formula, symmetry, theory, result
LaYRu4, R3m, r2SCAN, La 5d orbital occupancy per atom 2.3; barycentre of the filled part of the La 5d band referenced to the Fermi energy -2.28 eV; La 4f orbital occupancy per atom 0.2; barycentre of the filled part of the La 4f band referenced to the Fermi energy -1.51 eV; Y 4d orbital occupancy per atom 2.0; barycentre of the filled part of the Y 4d band referenced to the Fermi energy -2.19 eV
Cs6Au3Br2Cl, C2/m, r2SCAN+rVV10, Cs 5p orbital occupancy per atom 6.0; occupied Cs 5p band centre relative to the VBM -7.36 eV; Au 5d orbital occupancy per atom 10; occupied Au 5d band centre relative to the VBM -1.11 eV; Br 4p orbital occupancy per atom 5.8; occupied Br 4p band centre relative to the VBM -1.45 eV
Ta3Nb2Au, P4/mmm, r2SCAN, Ta 5d orbital occupancy per atom 3.9; barycentre of the filled part of the Ta 5d band referenced to the Fermi energy -1.94 eV; Nb 4d orbital occupancy per atom 4.4; barycentre of the filled part of the Nb 4d band referenced to the Fermi energy -1.86 eV; Au 5d orbital occupancy per atom 9.4; barycentre of the filled part of the Au 5d band referenced to the Fermi energy -5.63 eV
Cu13Ge2, P-1, r2SCAN, Cu 3d orbital occupancy per atom 9.8; barycentre of the filled part of the Cu 3d band referenced to the Fermi energy -3.23 eV; Ge 4s orbital occupancy per atom 1.6; barycentre of the filled part of the Ge 4s band referenced to the Fermi energy -9.20 eV; Ge 4p orbital occupancy per atom 3.4; barycentre of the filled part of the Ge 4p band referenced to the Fermi energy -4.52 eV
TlLaCr2O8, P4/nnc, r2SCAN, Tl 6s orbital occupancy per atom 1.9; occupied Tl 6s band centre relative to the VBM -2.41 eV; Tl 6p orbital occupancy per atom 0.4; occupied Tl 6p band centre relative to the VBM -2.50 eV; La 5d orbital occupancy per atom 1.0; occupied La 5d band centre relative to the VBM -3.02 eV
Ba6AuO2, C2/c, r2SCAN+rVV10, Ba 5p orbital occupancy per atom 5.9; barycentre of the filled part of the Ba 5p band referenced to the Fermi energy -14.24 eV; Au 5d orbital occupancy per atom 9.8; barycentre of the filled part of the Au 5d band referenced to the Fermi energy -4.61 eV; O 2p orbital occupancy per atom 5.3; barycentre of the filled part of the O 2p band referenced to the Fermi energy -3.76 eV
Sc5Sb2, Cmcm, r2SCAN, Sc 3d orbital occupancy per atom 1.9; barycentre of the filled part of the Sc 3d band referenced to the Fermi energy -1.37 eV; Sb 5s orbital occupancy per atom 1.6; barycentre of the filled part of the Sb 5s band referenced to the Fermi energy -10.08 eV; Sb 5p orbital occupancy per atom 4.1; barycentre of the filled part of the Sb 5p band referenced to the Fermi energy -3.34 eV
La2Os2Cl, P63/mmc, r2SCAN+rVV10, La 5d orbital occupancy per atom 2.0; barycentre of the filled part of the La 5d band referenced to the Fermi energy -2.72 eV; La 4f orbital occupancy per atom 0.2; barycentre of the filled part of the La 4f band referenced to the Fermi energy -2.27 eV; Os 5d orbital occupancy per atom 6.8; barycentre of the filled part of the Os 5d band referenced to the Fermi energy -3.22 eV
MgAg4Au4, I4/mmm, r2SCAN, Ag 4d orbital occupancy per atom 9.9; barycentre of the filled part of the Ag 4d band referenced to the Fermi energy -4.88 eV; Au 5d orbital occupancy per atom 9.8; barycentre of the filled part of the Au 5d band referenced to the Fermi energy -4.40 eV
Y3In4, Immm, r2SCAN, Y 4d orbital occupancy per atom 2.1; barycentre of the filled part of the Y 4d band referenced to the Fermi energy -1.69 eV; In 5s orbital occupancy per atom 1.1; barycentre of the filled part of the In 5s band referenced to the Fermi energy -6.12 eV; In 5p orbital occupancy per atom 2.2; barycentre of the filled part of the In 5p band referenced to the Fermi energy -2.60 eV
Ni4GaGe3, Pmc21, r2SCAN, Ni 3d orbital occupancy per atom 8.9; barycentre of the filled part of the Ni 3d band referenced to the Fermi energy -2.39 eV; Ga 4s orbital occupancy per atom 1.2; barycentre of the filled part of the Ga 4s band referenced to the Fermi energy -6.94 eV; Ga 4p orbital occupancy per atom 2.2; barycentre of the filled part of the Ga 4p band referenced to the Fermi energy -4.28 eV
Ca6Zn2Sn, Immm, r2SCAN, Zn 3d orbital occupancy per atom 10; barycentre of the filled part of the Zn 3d band referenced to the Fermi energy -7.28 eV; Sn 5s orbital occupancy per atom 1.8; barycentre of the filled part of the Sn 5s band referenced to the Fermi energy -7.00 eV; Sn 5p orbital occupancy per atom 4.4; barycentre of the filled part of the Sn 5p band referenced to the Fermi energy -1.58 eV